PET-OMAD-S (machine-learned potential) run on SnPb5Ge6 [#115] finished: compression modulus = 42 GPa
HSE06@PBE run on ordered CdS0.5Te0.5 [#115], (110) biaxial strain, ε = +1% finished: computed smallest direct gap = 1.075 eV
MACE-MPA-0 (machine-learned potential) run on CaHfAs2 [#166], (0001) biaxial strain, ε = +0.5% finished: volume per atom = 23.0 Å3/atom
PET-OMat-S (machine-learned potential) run on ordered Sc0.6In0.2Al0.2N [#160], uniaxial [1-100] strain of -2% finished: strain energy per atom = 4.543 meV per atom, longitudinal stress in uniaxial tension (+) or compression (−) = -6.592 GPa
PBE+D3 run on zinc-blende HgSe [F-43m] finished: compression modulus = 48 GPa [measured: bulk modulus = 50 GPa (zincblende)]
DFT-PBE run on B2Te5 [I4/m] (remark: without LO-TO splitting) finished: highest-frequency Γ mode without LO–TO splitting = 619 cm-1
DFT-PBEsol run on EuTe [#225] finished: a-axis length = 6.373 Å, mass per unit volume = 7.176 g/cm3, nearest-neighbor distance averaged over all atoms = 3.186 Å [measured: a = 6.594 Å (NaCl type, 298 K), density = 6.48 g/cm³]
PET-MAD-S 1.6 (machine-learned potential) run on ordered Hf1.5Zr1.5N2O3 [#8], uniaxial [010] strain of +3% finished: volume per atom = 14.3 Å3/atom